Calculated properties

Within the free ion's multiplets, CrB-type YbSi in Cmcm, #63 is found to have a theoretical free-ion effective moment per f ion at room temperature of 4.5 μ_B.
tetragonal CeNiGeN in P4/nmm, #129 was studied in the free ion's multiplets, where its theoretical free-ion effective moment per f ion at room temperature equals 2.6 μ_B.
Within the free ion's multiplets, orthorhombic EuPdSn in Pnma, #62 is found to have a theoretical free-ion effective moment per f ion at room temperature of 7.9 μ_B.
Within the free ion's multiplets, rhombohedral CaSm3C in R3m, #160 is found to have a theoretical free-ion effective moment per f ion at room temperature of 1.6 μ_B.
Within the free ion's multiplets, tetragonal YbVO4 in I4_1/a, #88 is found to have a theoretical free-ion effective moment per f ion at room temperature of 4.5 μ_B.
cubic CeRu4Sb12 in Im-3, #204 was studied in the free ion's multiplets, where its theoretical free-ion effective moment per f ion at room temperature equals 2.6 μ_B.
Within the free ion's multiplets, tetragonal PaOs2Si2 in I4/mmm, #139 is found to have a theoretical free-ion effective moment per f ion at room temperature of 2.5 μ_B.
Within the free ion's multiplets, orthorhombic CeNi5As3 in Cmcm, #63 is found to have a theoretical free-ion effective moment per f ion at room temperature of 2.6 μ_B.